Computed values

## BaCaLaNbO6 (Cm)
WC results
remark: doubtful: the cell and its end members may not have kept one structure
excess enthalpy over a mechanical mixture of C2/m Ba$_2$LaNbO$_6$ and C2/m Ca$_2$LaNbO$_6$: 13.35 meV/atom